First-principles data

| formula | system | theory | remark | log k_b (base 10, backward reaction, s⁻¹) at 250 °C |
|---|---|---|---|---|
| bare W(110) slab | reaction Hf(MeCp)2Me(OMe) → C14H19HfO* + H* (by C-H scission; Hf(MeCp)2Me(OMe) = methoxo(methyl)bis(methylcyclopentadienyl)hafnium) at a full inhibitor layer of acetic acid (bound by AcOH → C2H3O2* + ½ H2; 7.4 per nm²), less one molecule per cell,, 1.48 nm² cell, gas at 10 Pa | transition-state theory on optB88-vdW//r2SCAN+rVV10 | not checked against measurements; a product has no bond to the surface, and might desorb; an unconfirmed saddle; with estimated vibrations | 2.0 |